the AlSb0.4375As0.5625/Al0.75In0.25As heterojunction, pseudomorphic on InP(001) was studied in HSE06 with spin–orbit coupling, where its barrier height for electrons going from the first layer to the second layer equals -0.066 eV, its barrier height for holes going from the first layer to the second layer equals 0.267 eV, its calculated bandgap of the first layer equals 1.553 eV and its calculated bandgap of the second layer equals 1.753 eV.
amorphous Si0.7Ti0.3O1.22N0.52 on GaN was studied in r²SCAN with hybrid band edges (remark: a learned potential made the glass; this method failed a lab check: barrier for electrons), where its ΔE_c (insulator relative to the semiconductor) equals 1.827 eV.
Within r²SCAN+rVV10, P63/mmc Zr3Al3C5(0001) on Amm2 KNbO3(100) (remark: this method failed a lab check: work of separation) is found to have a work of separation (WoS) of 0.93 J/m^2.
the 4H-SiC/amorphous Ta0.7B0.3O2.2 interface was studied in r²SCAN with hybrid band edges (remark: a learned potential made the glass), where its ΔE_v (barrier for holes) equals 2.321 eV.
Within r²SCAN, the crystalline Rh3Ta/amorphous Al2O3 interface, with 7 O/nm² at the interface (remark: a learned potential made the glass; this method failed its lab check) is found to have an effective work function (EWF) of 5.999 eV.
Within r²SCAN+rVV10 with HSE06 band edges, P63/mmc Zr(10-10) on P42/mnm ZnSb2O6(101) (remark: this method failed a lab check: a barrier's change between two metals on one substrate) is found to have an E_c − E_F at the interface of -0.49 eV and an E_F − E_v at the interface of 3.30 eV.
I-42d CuInSe2(101) on I-42d CdSnP2(101), fit 2 was studied in r²SCAN+rVV10, where its interfacial separation energy per unit area equals 0.99 J/m^2, its closest approach of atoms across the junction equals 2.18 angstrom and its interface dipole equals 0.17 eV.
F-43m TiNiSn(110) on P4mm PbTiO3(100) was studied in r²SCAN+rVV10, where its work of separation (WoS) equals 1.70 J/m^2, its d_min (film–substrate) equals 1.94 angstrom and its interface dipole equals 0.80 eV.
a film of P4/mmm CoPt(101) on I4/mmm Li2CN2(101) was studied in r²SCAN+rVV10 with HSE06 band edges (remark: this method failed a lab check: a barrier's change between two metals on one substrate), where its E_c − E_F at the interface equals 2.71 eV and its E_F − E_v at the interface equals 2.21 eV.
Within r²SCAN, VZn3/AlN(0001) is found to have an interface energy E_int of 1.56 J/m^2.
Within r²SCAN+rVV10, the P6_3mc AlN(10-10)/R-3m B6P(0001) interface is found to have a work of separation (WoS) of 4.14 J/m^2, a d_min (film–substrate) of 1.53 angstrom and an interface dipole of -1.44 eV.
Within r²SCAN, the crystalline Rh3Ti/amorphous ZrO2 interface, with 4.5 O/nm² at the interface (remark: a learned potential made the glass) is found to have a vacuum work function of the separated metal slab of 5.010 eV and an ideal work of separation with unrelaxed surfaces of 3.133 J/m^2.
Within r²SCAN with HSE06 band edges, Cd/InAs(110) (remark: this method failed a lab check: a barrier's change between two contacts on one III–V crystal; this method failed a lab check: a barrier's change between two nitrides or other such compounds on Si or Ge) is found to have an E_c − E_F at the interface of -0.20 eV and an E_F − E_v at the interface of 0.45 eV.
Cr on CdTe(001) was studied in r²SCAN with HSE06 band edges (remark: this method failed a lab check: a barrier's change between two contacts on one III–V crystal; this method failed a lab check: a barrier's change between two nitrides or other such compounds on Si or Ge), where its E_c − E_F at the interface equals 0.21 eV and its E_F − E_v at the interface equals 1.04 eV. In the lab, Cr on CdTe shows a Schottky barrier for holes of 0.99 eV (single crystal, p-type, stoichiometric surface, cleaved or hydrogen heat treated).
Within r²SCAN, Ni5Ga3/diamond(100) is found to have an interface energy E_int of 3.56 J/m^2.
Within r²SCAN+rVV10, Ru(0001) on Si-ended RuSi(111) (caesium chloride structure) is found to have an interfacial cleavage energy of 4.29 J/m^2, an effective work of adhesion min(W_sep, 2γ_metal) of 4.29 J/m^2, a contact angle θ of 71 degrees and an equilibrium interfacial distance d_0 of 1.76 angstrom.
the P3_121 Te(10-10)/P6_3/mmc MoSe2(0001) interface was studied in r²SCAN+rVV10, where its work of separation (WoS) equals 0.29 J/m^2, its d_min (film–substrate) equals 3.49 angstrom and its interface dipole equals -0.09 eV.
Within r²SCAN with HSE06 band edges, the crystalline Hf3VN4/amorphous Al2O3 interface (remark: a learned potential made the glass; doubtful) is found to have an E_F − E_v at the interface of 3.573 eV.
Within r²SCAN+rVV10, the Fm-3m TbAs(100)/P4_2/nmc HfO2(001) interface (remark: this method failed a lab check: work of separation) is found to have a work of separation (WoS) of 0.82 J/m^2.
Within r²SCAN+rVV10, the Pbcn Mo2C(010)/Pnma Ca2GeO4(100) interface (remark: this method failed a lab check: work of separation) is found to have a work of separation (WoS) of 1.31 J/m^2.
Within r²SCAN+rVV10, the I4/mmm Pt2Si(100)/P4/nmm NdSF(001) interface is found to have a d_min (film–substrate) of 2.42 angstrom and an interface dipole of 0.53 eV.
substitutional Zn on the Ge site at the GaAs/Ge(001) interface (sheet concentration of 1.55×10¹⁴ atoms/cm²) was studied in HSE06, where its energy on the substitutional site in the interior of Ge relative to the main interface site equals 0.71 eV and its energy on the substitutional site in the first atomic layer of Ge relative to the main interface site equals 0.00 eV.
Within r²SCAN with hybrid band edges, the Si/amorphous La0.9Ca0.1O1.45 interface (remark: a learned potential made the glass; this method failed its lab check) is found to have a ΔE_c (insulator relative to the semiconductor) of 1.437 eV and a ΔE_v (barrier for holes) of 2.209 eV.
Within dielectric-dependent PBE0, the GaN/amorphous La0.9Zr0.1O1.13N0.28 interface (remark: a learned potential made the glass) is found to have a calculated band-gap energy of the gate insulator of 3.639 eV.